Formula	Space group	Case	Theory	Remark	Formation energy of a pair of neighbouring anti-site defects [eV]
monoclinic CrP$_4$	C2/c, No. 15	one chromium and one phosphorus atom with their lattice sites swapped, charge: 0	r2SCAN meta-GGA	-	2.79
orthorhombic Ho$_3$ReB$_7$	Cmcm, No. 63	one holmium and one rhenium atom with their lattice sites swapped, charge: 0	r2SCAN meta-GGA	-	5.10
orthorhombic Pt$_5$Al$_3$	Pbam, No. 55	one aluminum and one platinum atom with their lattice sites swapped, charge: 0	r2SCAN meta-GGA	-	1.06
cubic In$_7$AlSb$_8$	F$\bar{4}$3m, No. 216	one aluminum and one indium atom with their lattice sites swapped, charge: 0	r2SCAN+rVV10	-	-0.13
orthorhombic BaTi$_2$O$_5$	Pnma, No. 62	one barium and one titanium atom with their lattice sites swapped, charge: 0	r2SCAN meta-GGA	ends as another defect, in which an exchanged atom lies far from the site that it was given	3.27
VTc	Pm-3m	Tc and V on each other's sites, charge: 0	r2SCAN meta-GGA	-	1.26
orthorhombic Ru$_2$Ge$_3$	-	one germanium and one ruthenium atom with their lattice sites swapped, charge: 0	r2SCAN meta-GGA	-	4.56
Gd$_3$Al$_5$O$_{12}$ garnet	-	one aluminum and one gadolinium atom with their lattice sites swapped, charge: 0	r2SCAN meta-GGA	-	3.71